DFT results

According to LDA, monoclinic palladium diarsenide (space group C2/c, No. 15) has a shortest distance between two atoms of 2.413 Å.